First-principles data

With GGA-PBEsol, we obtain for MoPt2-type VNi2 (+1.5% biaxial strain parallel to (010)) a longest distance from Ni to its first shell of neighbours of 2.545 Å and a strain normal to the (010) plane of -1.994 %. With GGA-PBE, we obtain for Ni3Al4 in C2/m, No. 12 (+1% strain applied along the [001] axis) a longest distance from Ni to its first shell of neighbours of 2.520 Å and a mean transverse strain of -0.528 %. With GGA-PBEsol, we obtain for CoNi2Cu in P2/m, No. 10 (-2.4% strain applied along the [010] axis) a longest distance from Ni to its first shell of neighbours of 2.484 Å and a mean transverse strain of 0.677 %. Calculations on Hf2CoNi3Si4 in C222, No. 21 (+1.5% biaxial strain parallel to (001)) with GGA-PBE yield a longest distance from Ni to its first shell of neighbours of 2.286 Å and a strain normal to the (001) plane of -1.169 %. With r²SCAN, we obtain for CoPtNi2Si4 in Pm, No. 6 (+2% strain applied along the [001] axis) a longest distance from Ni to its first shell of neighbours of 2.814 Å and a mean transverse strain of -0.605 %. With GGA-PBEsol, we obtain for FeMnPtNi in Pmmm, No. 47 (+1% biaxial strain parallel to (001)) a longest distance from Ni to its first shell of neighbours of 2.607 Å and a strain normal to the (001) plane of -1.014 %. With GGA-PBEsol, we obtain for CoNi3Si8 in Cmmm, No. 65 a longest distance from Ni to its first shell of neighbours of 2.338 Å. Calculations on HfNiGeSi in Pmn21, No. 31 (-1.2% biaxial strain parallel to (010)) with GGA-PBEsol yield a longest distance from Ni to its first shell of neighbours of 2.481 Å and a strain normal to the (010) plane of 1.194 %. With GGA-PBEsol, we obtain for BaNi2As2 in C2/m, No. 12 (+0.8% biaxial strain parallel to (001)) a longest distance from Ni to its first shell of neighbours of 2.369 Å and a strain normal to the (001) plane of -0.574 %. With r²SCAN, we obtain for Ru2CoNiSi8 in Cm, No. 8 (-1% strain applied along the [001] axis) a longest distance from Ni to its first shell of neighbours of 2.383 Å and a mean transverse strain of 0.366 %. With GGA-PBEsol, we obtain for PdCo2Ni in P21/m, No. 11 (+2% biaxial strain parallel to (100)) a longest distance from Ni to its first shell of neighbours of 2.721 Å and a strain normal to the (100) plane of -1.386 %. Calculations on CoNiSi2 in P21 (-3.6% uniaxial strain along [100]) with GGA-PBEsol yield a longest distance from Ni to its first shell of neighbours of 2.751 Å and a mean transverse strain of 1.211 %. With GGA-PBEsol, we obtain for CoPt3Ni2Cu6 in Pmm2, No. 25 (-2.4% biaxial strain parallel to (100)) a longest distance from Ni to its first shell of neighbours of 2.700 Å and a strain normal to the (100) plane of 2.843 %. With LDA, we obtain for ordered NiGe0.25Si0.75 in Pm, No. 6 (+1.5% strain applied along the [001] axis) a longest distance from Ni to its first shell of neighbours of 2.748 Å and a mean transverse strain of -0.449 %. Calculations on NiCu in Pmmn, No. 59 (+0.75% biaxial strain parallel to (001)) with GGA-PBEsol yield a longest distance from Ni to its first shell of neighbours of 2.545 Å and a strain normal to the (001) plane of -0.710 %. With GGA-PBEsol, we obtain for FeCoPtNi in Pmmm, No. 47 a longest distance from Ni to its first shell of neighbours of 2.578 Å. Calculations on Co3Ni5B4 in Amm2 (at 2 GPa) with GGA-PBE yield a longest distance from Ni to its first shell of neighbours of 2.705 Å and a change in volume of -0.760 %. With GGA-PBE, we obtain for Co3Ni2Si10 in C2/m, No. 12 (+2.4% biaxial strain parallel to (001)) a longest distance from Ni to its first shell of neighbours of 2.376 Å and a strain normal to the (001) plane of -2.239 %. Calculations on sarcopside-type Ni3P2O8 (+3% strain applied along the [010] axis) with GGA-PBEsol yield a longest distance from Ni to its first shell of neighbours of 2.158 Å and a mean transverse strain of -0.834 %. With GGA-PBE, we obtain for PdNiSi2 in Pmn21, No. 31 (-3% strain applied along the [010] axis) a longest distance from Ni to its first shell of neighbours of 2.839 Å and a mean transverse strain of 1.007 %. Calculations on Ag5NiSn2 in Pmm2, No. 25 (-1% strain applied along the [100] axis) with LDA yield a longest distance from Ni to its first shell of neighbours of 2.963 Å and a mean transverse strain of 0.388 %. Calculations on Be2NiZnAl2 in Pm (at 8 GPa) with GGA-PBE yield a longest distance from Ni to its first shell of neighbours of 2.591 Å and a change in volume of -7.310 %. Calculations on PtNi6CuAl8 in Pmmm, No. 47 (-0.5% strain applied along the [001] axis) with LDA yield a longest distance from Ni to its first shell of neighbours of 2.473 Å and a mean transverse strain of 0.216 %. With GGA-PBE, we obtain for Ni2InSb in Immm, No. 71 (at p = 6 GPa) a longest distance from Ni to its first shell of neighbours of 3.153 Å and a change in volume of -5.109 %. Calculations on Co4NiSi10 in C2/m, No. 12 (-3.6% strain applied along the [010] axis) with GGA-PBE yield a longest distance from Ni to its first shell of neighbours of 2.357 Å and a mean transverse strain of 1.316 %. With GGA-PBEsol, we obtain for PdNi7Si8 in Cm, No. 8 (-3% biaxial strain parallel to (001)) a longest distance from Ni to its first shell of neighbours of 2.784 Å and a strain normal to the (001) plane of 3.471 %. Calculations on FeCoNi2 in Pmm2, No. 25 (+1% strain applied along the [001] axis) with GGA-PBE yield a longest distance from Ni to its first shell of neighbours of 2.618 Å and a mean transverse strain of -0.293 %. Calculations on NiSb2 in Pnnm (-0.5% biaxial strain in the (010) plane) with GGA-PBE yield a longest distance from Ni to its first shell of neighbours of 2.588 Å and a strain normal to the (010) plane of 0.281 %. Calculations on Fe2CoPdNi4 in Pmmm, No. 47 (-2.25% strain applied along the [010] axis) with GGA-PBEsol yield a longest distance from Ni to its first shell of neighbours of 2.552 Å and a mean transverse strain of 0.818 %. Calculations on Pt3NiSi4 in Pm, No. 6 (-1% biaxial strain parallel to (001)) with GGA-PBEsol yield a longest distance from Ni to its first shell of neighbours of 2.840 Å and a strain normal to the (001) plane of 1.028 %. Calculations on ordered NiGe0.5Si0.5 in Pmm2, No. 25 (-1% biaxial strain parallel to (001)) with GGA-PBEsol yield a longest distance from Ni to its first shell of neighbours of 2.682 Å and a strain normal to the (001) plane of 0.647 %. With r²SCAN, we obtain for ordered NiSi0.25Ge0.75 in Pm, No. 6 (+2% biaxial strain parallel to (001)) a longest distance from Ni to its first shell of neighbours of 2.876 Å and a strain normal to the (001) plane of -2.127 %.